Crystal & Space group & Case & Functional & Remark & Result \\
\hline
anatase TiO2 & I41/amd & Mn on Ti's site, charge 0, spin 3/2, about D2d symmetry, nucleus: Mn with 6 O at 1.89 to 1.90 Å, part of the defect and with the most spin & DD-PBE0 on HSE06 geometries & transition-metal guests' couplings missed their lab check; the orbital term is left out, and may be large & isotropic hyperfine constant a of ⁵⁵Mn -128 MHz; A$_{aniso}$(⁵⁵Mn) (A∥ = A$_{iso}$ + 2A_aniso) 0.41 MHz \\
Rh at the coincidence interface of Cu(111) with Ru(0001) & - & one solute atom per 0.72 nm², matched at 13:12 surface cells, rotated by 16.1°, Ru strained by -2.7% and -2.7% & RPBE & not checked against measurements; an idealized interface, with no sites tried inside the Ru & solute segregation energy to the lowest-energy site from a substitutional site in bulk Cu (negative if bound) -0.07 eV \\
interstitial O$_{2}$ in a-InGaZnO with In:Ga:Zn = 1:3:2 & - & - & HISS & a learned potential made the glass; not checked against measurements; it may sooner change its charge at most sites; a lower hop is often missed; one hop doesn't show how mobile it is; the sites that gave a value needn't be typical & scatter (one standard deviation) among sites beside voids of the barrier for the easiest single jump of O$_{2}$ to another position in charge state 0 1.29 eV \\
clean rutile GeO$_{2}$(110) slab & - & ordered monolayer of the thiol C8H18S (R-SH → RS* + H*, R = octyl, H* on a surface anion), 3-molecule cell, 4.2 molecules/nm² & rev-vdW-DF2 & this kind of calculation missed its lab check; sensitive to the slab's thickness; such tilts were far too large; not every molecule is bonded to the surface; protons moved, so the layer isn't quite the equation's product & tail tilt ⟨θ⟩ from the surface normal 38.3 deg \\
rock salt ZnO with Li on 8.33% of the cation sites and compensating vacancies on 4.17% of the O sites & - & stress-free, one quasi-random Zn44Li4O46 cell & r2SCAN+rVV10 & - & cell volume divided by the number of cation sites 19.14 Å³ \\
Ia-3 phase of In$_{2}$O$_{3}$ with tellurium incorporated at 3.12% of its indium sites (9.5×10²⁰ dopants per cm³) & - & r2SCAN cell dimensions of the dopant-free crystal, periodic neutral dopants on 6-coordinate sites with O ligands, local point group 3, spin-orbit effects excluded & HSE06 on r2SCAN geometries & this method missed its lab check; another form is close in energy, and other methods may prefer it & theoretical energy gap change of the dopant-free host with an equal number of excess electrons in a homogeneous neutralizing background -0.108 eV; optical bandgap increase of the undoped host with as many excess electrons in a homogeneous neutralizing background 1.134 eV; optical mass m$_{opt}$ with the donors replaced by host atoms and jellium at the same free-electron count 0.368 m_0; unscreened ω$_{p}$ of the jellium-compensated pristine host at equal electron concentration 1.89 eV \\
amorphous Ga-Zn oxide (Ga:Zn = 1:5) & - & Zn atom (neighbours O at 1.86, 1.95, 1.96 and 2.10 Å; nearest metal Zn at 2.62 Å; 2.49 Å from the defect) at interstitial H (charge +1; as a hydroxyl; nearest metals Zn at 2.4 Å, Zn at 2.5 Å, Zn at 2.6 Å, Zn at 2.8 Å and Zn at 2.8 Å) & HSE06 ΔSCF on r2SCAN geometries & not checked against measurements; a learned potential made the glass; without the cell's charged background, about 0.2 eV higher per unit of positive charge & ΔE$_{B}$(Zn 2p) with respect to the pristine-film Zn average -0.38 eV \\
amorphous InGaO_x (In/Ga = 3/1) & - & Ga atom (neighbours O at 1.83, 1.91, 1.93, 1.96 and 2.16 Å; nearest metal In at 3.13 Å; 2.69 Å from the defect) at interstitial H (charge +1; as a hydroxyl; nearest metals In at 2.6 Å, Ga at 2.6 Å, Ga at 2.7 Å, In at 2.9 Å and In at 2.9 Å) & HSE06 on r2SCAN geometries & such values missed their lab check; a learned potential made the glass & ⁷¹Ga NMR quadrupolar coupling parameter C_Q 16.6 MHz; electric field gradient asymmetry parameter 0.30 \\
C vacancy near the Al$_{2}$O$_{3}$/4H-SiC(0001) interface & - & site bound to 4 Si in 4H-SiC, 4.0 Å from interface 1, where its (0001) silicon face meets Al$_{2}$O$_{3}$ & hybrid DFT (HSE06) & one site in one model & total spin moment in charge state +2 0.00 μ_B; closest Si–Si distance across the vacancy at charge +2 3.26 Å \\
a-In-Mg-Zn-O with an In:Mg:Zn atomic ratio of 3:1:2 & - & - & DFT (r2SCAN) & a learned potential made the glass; not checked against measurements & proportion of Zn atoms with CN = 3 3 %; proportion of Zn atoms with CN = 4 71 %; proportion of Zn atoms with CN = 5 25 %; proportion of Zn atoms with CN = 6 1 % \\
clean Si(001)-(2×1) under −1.5% biaxial strain & - & reaction Sb (adatom) + Si (top layer) → Sb (top layer) + Si (adatom) (an adatom's exchange into the top layer), lateral cell area of 2.29 nm² & RPBE//r2SCAN+rVV10 & not checked against measurements & energy change of the reaction -0.25 eV \\
amorphous In2O3 & - & O atom (neighbours In at 2.07 Å (which has 5 O), In at 2.12 Å (5 O), In at 2.17 Å (6 O), In at 2.29 Å (5 O); 2.72 Å from the defect) at interstitial H (charge -1; as H on metal; nearest metals In at 1.7 Å, In at 3.1 Å, In at 3.1 Å, In at 3.2 Å and In at 3.5 Å) & HSE06 on r2SCAN geometries & such values missed their lab check; a learned potential made the glass; usually not the lowest form at this charge; includes a lasting rearrangement of the glass & C_Q(¹⁷O) -3.17 MHz; electric field gradient asymmetry parameter 0.22 \\
reaction of Rh(CH$_{2}$CHCH$_{2}$)$_{3}$ with CH$_{3}$CH$_{2}$OH to form Rh(CH$_{2}$CHCH$_{2}$)$_{2}$(CH$_{3}$CH$_{2}$O) and CH$_{3}$CHCH$_{2}$ in the gas phase & - & - & transition-state theory with Eckart tunneling on PW6B95-D3(BJ)//ωB97X-D3(BJ) & the same calculation in ωB97M-V missed its lab check on rates & log10 of the high-pressure-limit rate constant (cm³ molecule⁻¹ s⁻¹) at 100 °C -23.4; log10 of the high-pressure-limit rate constant (cm³ molecule⁻¹ s⁻¹) at 200 °C -21.7; log10 of the high-pressure-limit rate constant (cm³ molecule⁻¹ s⁻¹) at 300 °C -20.6; log10 of the high-pressure-limit rate constant (cm³ molecule⁻¹ s⁻¹) at 400 °C -19.9 \\
loss of one H atom from adsorbed CHF$_{2}$ to the Rh(100) surface, leaving CF$_{2}$* and H* & - & - & harmonic transition-state theory on r2SCAN+rVV10//rev-vdW-DF2 & the same calculation in rev-vdW-DF2 missed its lab check on barriers & log10 k$_{f}$(200 °C) in s⁻¹ 11.6; log10 k$_{f}$(300 °C) in s⁻¹ 11.7; log10 k$_{f}$(400 °C) in s⁻¹ 11.8; log10 of the reverse reaction rate per site in s⁻¹ at unit coverages and 300 °C 5.2 \\
substitutional W at a site 2.3 Å below the Ru(10$\bar{1}$1) surface & - & - & r2SCAN+rVV10 on rescaled rev-vdW-DF2 geometries & the same calculation in rev-vdW-DF2 missed its lab check on pure metals & substitutional energy of W at the Ru site (μ_W and μ_Ru from the pure solids) -0.49 eV; energy of the impurity at this site relative to the same kind of site 4.4 Å deep (negative means more stable here) -0.28 eV \\
otherwise clean Si0.75Ge0.25(001)-2×1 & - & band of the Si-H stretch of SiH bonded to three Si (one mode per cell) at the reacting site before the step H* + H* → H2(g) (at the two atoms of one dimer (Si-H and Si-H)), A$_{cell}$ = 2.4 nm² & rev-vdW-DF2 & - & wave number (harmonic) 2091 cm⁻¹ \\
Ni interstitial in a-GeSe & - & charge q = +3, E$_{F}$ − E$_{VBM}$ = E$_{g}$/2, mean of the per-cell minimum-energy sites & HSE06 on r2SCAN geometries & not checked against measurements; a learned potential made the glass; an electronic state is unsure; charge or spin leaves the guest in some cells & formation energy with μ_Ni set to the energy of an isolated Ni atom -2.53 eV \\
fluorine-on-oxygen substitutional defect in amorphous indium-gallium-zinc oxide (In:Ga:Zn molar ratio of 4:2:3) & - & - & hybrid DFT (HSE06) & a learned potential made the glass; not checked against measurements; some of the neutral vacancies are shallow in r2SCAN, and may ionise in a larger cell & standard deviation over sites of the Fermi level, counted upwards from the conduction band minimum, at which the ion takes two electrons and parts into a neutral O vacancy and a distant ion (charge +1) 0.15 eV \\
gas-phase reaction SiCl3(Me-amd) → SiCl3 + Me-amd & - & Me-amd: N,N'-dimethylacetamidinato & a collision-limit estimate on CCSD(T)//PBE0-D3(BJ) & not checked against measurements; the program warned about an electronic state & maximum possible log10 k∞ at 200 °C, k∞ in s⁻¹ -26.6; maximum possible log10 k∞ at 300 °C, k∞ in s⁻¹ -18.4; maximum possible log10 k∞ at 400 °C, k∞ in s⁻¹ -12.6 \\
rutile GeO$_{2}$:H (P42/mnm) with H_O on 1.04% of O sites, 7.5×10²⁰ cm⁻³ & - & without spin-orbit coupling, periodic arrangement of neutral dopant atoms, undoped bulk r2SCAN cell dimensions & TASK on r2SCAN geometries & the same calculation in HSE06 missed its lab check & rigid-band optical mass m*$_{opt}$ along c of the undoped crystal at matched electron density 0.375 m_0; optical effective mass normal to c of the undoped host at the same electron density in the rigid-band approximation 0.460 m_0 \\
Co & #194 & isolated 1.19 nm thick (0001) slab, 6 layers of atoms, upper face decorated with ordered fluorine adatoms (9.6 nm⁻²), J ∥ [11$\bar{2}$0], T = 300 K & RPBE on rescaled PBEsol geometries & not checked against measurements; for the clean film: a lower magnetic state may have been missed & ballistic conductance relative to the clean film along the same crystal direction 0.763 \\
a regular Si-Si bond with added F near the interface of SiO2 on Si(001) (model 2) & - & 1.9 Å into the Si from interface 1 & HISS & one site in one model; not checked against measurements & E$_{b}$(F) at constant q = +1 (vs. free F atom, E$_{b}$ > 0 means bound) 6.34 eV; E$_{b}$(F) at constant q = 0 (vs. free F atom, E$_{b}$ > 0 means bound) 3.75 eV; fluorine binding energy referenced to the free atom for a Fermi level at the silicon valence band edge (positive when bound) 5.02 eV; F detachment energy to a free atom (electron chemical potential at Si midgap, positive if bound) 4.31 eV \\
gas-phase silylation ScCp2Cl + SiH4 → Sc(SiH3)CpCl + CpH & - & - & PW6B95-D3(BJ)//ωB97X-D3(BJ) & not checked against measurements & ΔH$_{rxn}$ at 298 K 221.3 kJ/mol \\
substitution of Ti by Co at the coherent interface formed by C54 TiSi$_{2}$(001) and the O-terminated (0001) surface of α-quartz SiO$_{2}$ & - & replacing Ti 1.3 Å from the interface plane, one solute atom every 0.59 nm², surface cells coinciding 1:1, rotation angle 0.1°, SiO$_{2}$ strained -2.9%/-3.4%, a-shortest, c-longest axis setting & DFT (r2SCAN) & not checked against measurements; an idealized interface, with no sites tried inside the SiO2 & segregation energy from substitutional solution in the TiSi$_{2}$ bulk (negative when the solute is bound) -1.07 eV \\
splitting of adsorbed Al(CH$_{3}$)$_{2}$Cl into adsorbed Al(CH$_{3}$)$_{2}$ and one chlorine adatom on Al-terminated RuAl(100) with aluminum predeposited at an areal density of 14.9 atoms/nm² & - & lateral cell area: 1.07 nm² & r2SCAN+rVV10//rev-vdW-DF2 & the same calculation in rev-vdW-DF2 missed its lab check on clean surfaces' barriers; the layer is metastable & activation energy from the adsorbed reactant 0.39 eV; transition-state energy referenced to the vapor-phase reactant -1.01 eV; difference in gas-referenced transition-state energy between the covered and clean surfaces (covered − clean) 0.26 eV \\
InGaZnO$_{4}$ & #10 & complex formed by a Ga-on-Zn antisite defect and an In-site vacancy (GaZn–VIn), ordered-cation cell, In site, coordination number 6 (O), d$_{avg}$ = 2.19 Å, M = 2 μB (q = +2), M = 1 μB (q = +1) & DD-r2SCAN & the same atoms are lower as another defect; such values missed their lab check & luminescence band width at 0 K for capture of an electron by the defect with charge +2 0.52 eV \\
initially bare Si(111)-(2×2) adatom–rest-atom surface after adsorption of 5.9 HF per nm² & - & A = 1.53 nm² per surface cell & r2SCAN+rVV10 & a rebuilt layer, which a real surface needn't reach; from a provisional projection & baseline mean ICOHP per surviving Si–Si back bond, prior to modification, surface Si that goes on to bond 1 added H -5.18 eV; avg. ICOHP (Si–Si back bonds, intact), after modification, surface Si bound to 1 added H -5.56 eV \\
reaction of B(CH$_{3}$)$_{3}$ with HI to form BI(CH$_{3}$)$_{2}$ and CH$_{4}$ in the gas phase & - & - & CCSD(T)//ωB97X-D3(BJ) & the same calculation in ωB97M-V missed its lab check on activation energies; its basis overbinds saddles with such heavy atoms, so the barrier is probably too low & singlet TS enthalpy relative to isolated reactants (T = 298 K) 64.4 kJ/mol \\
monoclinic ZrO$_{2}$ & #14 & complex formed by a Nb atom occupying a Zr lattice site and a Sc atom occupying a Zr lattice site (NbZr–ScZr), lowest-energy configuration for each charge state & hybrid DFT (HSE06) & the pair may not be bound; the supercell may bias an open shell's anisotropy; its two charges lie on unlike sites or axes; not checked against measurements & (-1/-2) charge transition level above the VBM at -1.5% hydrostatic volume change 4.754 eV; (-1/-2) charge transition level above the VBM at +1.5% hydrostatic volume change 4.627 eV; Fermi level above E$_{V}$ at which the stable charge state changes between -1 and -2, with -2% biaxial strain in the (001) plane 4.914 eV; Fermi level above E$_{V}$ at which the stable charge state changes between -1 and -2, with +2% biaxial strain in the (001) plane 4.496 eV; CTL (-1/-2) referenced to the valence band edge at -1% strain, uniaxial loading along [100] 4.743 eV; CTL (-1/-2) referenced to the valence band edge at +1% strain, uniaxial loading along [100] 4.622 eV \\
wurtzite AlN with In on 4.17% of the cation sites and Y on 4.17% of the cation sites & - & stress-free, one quasi-random Al44In2Y2N48 cell, lowest unconstrained path found for polarization reversal in 48 formula units & DFT (LDA) & not checked against measurements & transition-state energy for polarization switching, relative to the initial polar state 83.0 meV per formula unit \\
the reaction W(CH3)* → W* + CH3* on Si-terminated tetragonal WSi2(112) precovered with 14.5 Si per nm² & - & 1.24 nm² cell & r2SCAN+rVV10//rev-vdW-DF2 & the same calculation in rev-vdW-DF2 missed its lab check on clean surfaces' barriers; an adsorbed state may be short-lived; the surface itself rearranges; the search may have missed a lower arrangement of the layer & reverse activation barrier from the separately adsorbed products 1.86 eV \\
Ti-on-Ni substitutional defect at a CsCl-type NiAl Σ5 (210)[001] symmetric tilt CSL boundary & - & GB solute coverage = 5.45 atoms nm⁻² & r2SCAN + Landauer transport & this method missed its lab check on pure metals' clean boundaries; the solute changed the boundary's structure; may not be converged & solute-induced increase in specific grain boundary resistance 0.236 fΩ m²; resistance–area product (RA) 1.05 fΩ m²; average electron reflection coefficient 51.7 %; Landauer conductance per unit cross-sectional area 0.4909 ×10¹⁵ S/m² \\